Computed values

Crystal	Symmetry	Case	Method	Remark	Result
rhombohedral calcium hexafluorosilicate	R-3, #148	-	HSE06	-	net spin moment 0.0 μB/atom
α-W<sub>2</sub>La<sub>2</sub>O<sub>9</sub>(100) slab	-	-	r2SCAN	-	ionization energy 7.4 eV
Ni6GaSi	P4/mmm	-	r2SCAN	-	ΔE<sub>f</sub> -0.4 eV atom⁻¹
Sc3Hf5N8	R-3m	dilute Y solute	r2SCAN	-	enthalpy of solution of Y -1.98 eV; ΔH<sub>sol</sub>(Y) at saturation 0.35 eV; change in crystal volume on incorporating a single yttrium impurity 5.6 Å³
orthorhombic strontium indium sulfide(100) slab	Pnma, #62	-	r2SCAN+rVV10	-	ionization energy 5.0 eV
monoclinic Ni<sub>3</sub>Cu<sub>3</sub>Li<sub>4</sub>Te<sub>2</sub>O<sub>16</sub>	C2, #5	-	r2SCAN	-	shear modulus 61 GPa; E-modulus 158 GPa
monoclinic Ag<sub>2</sub>Ba<sub>3</sub>S<sub>4</sub>	C2/m, #12	-	r2SCAN+rVV10	-	net spin moment 0.0 μB/atom
orthorhombic Ga<sub>3</sub>Ni<sub>2</sub>La<sub>3</sub>	Cmcm, #63	-	r2SCAN	-	ΔE<sub>f</sub> -0.6 eV atom⁻¹
trigonal Cu<sub>2</sub>SrGeS<sub>4</sub>(01-12) slab	P3<sub>2</sub>21, #154	-	r2SCAN	on (01−12), next to Cu, S and Sr	dissociative chemisorption energy of H<sub>2</sub> with fragments on neighbouring sites at the r²SCAN level 0.34 eV
C14 Ni<sub>3</sub>Ti<sub>2</sub>Si(0001) slab	-	nonmagnetic calculation	PBEsol	-	surface energy per unit area 2.4 J/m^2
PbCl2-type calcium fluoride	-	-	DD-r2SCANH	-	minimum direct energy gap less the fundamental gap with the dielectric-dependent hybrid DD-r²SCANH 0.00 eV
trigonal Cd<sub>2</sub>PbCl<sub>6</sub>	P-31m, #162	-	HSE06	-	theoretical direct band gap 4.56 eV
AgGa7Al8Sb16	P1	-	PBEsol	-	shear modulus 19 GPa; E-modulus 50 GPa
VCr3Ga2C2	P3m1	-	r2SCAN	-	elongation of the equilibrium crystal habit 1.38; equilibrium crystal shape (ECS) flatness 1; proportion of the equilibrium particle surface occupied by the dominant facet type 40 %; average surface energy of the equilibrium crystal shape 2.02 J/m^2; formation energy at a particle size of 5 nm -0.026 eV atom⁻¹; ECS sphericity 0.93
Sc6GeTe5	C2/m	-	r2SCAN+rVV10	-	theoretical density 5.52 g/cc; decomposition energy ΔE<sub>d</sub> (compound minus competing phases) 11 meV atom⁻¹; cohesive energy 4.80 eV atom⁻¹; DOS at E<sub>F</sub> 0.61 per eV per atom
tetragonal Al<sub>8</sub>Cu<sub>4</sub>Ca(310) slab	I4/mmm, #139	-	r2SCAN	-	surface energy per unit area 1.3 J/m^2